DFT results

Compound, Symmetry, Case, Theory, Remark, Result
4H-silicon carbide, "P63mc, hexagonal", "hydrogen-oxygen pair (H_i–O_i), 4H polytype, charge 0, spin 1/2, about C1 symmetry, nucleus: C with 4 Si at 1.83 to 1.87 Å, 1.83 Å from the atom with the most spin", PBEsol on HSE06 geometries, this charge is never the stable one, "isotropic ¹³C hyperfine coupling constant 29.8 MHz; dipolar part of the ¹³C hyperfine interaction, (A∥ − A_iso)/2 0.63 MHz; spin density integrated over the atom's Voronoi cell 0.025 electrons"
C, Fd-3m, "Mg on C's site, charge 0, spin 1, about C3v symmetry, nucleus: C with 4 C at 1.48 to 1.56 Å, 1.48 Å from the atom with the most spin, mean of 3 alike", r2SCAN on HSE06 geometries, in a test radical the isotropic part was over 25% off the all-electron value, "isotropic ¹³C hyperfine coupling constant -7.38 MHz; dipolar part of the ¹³C hyperfine interaction, (A∥ − A_iso)/2 0.99 MHz"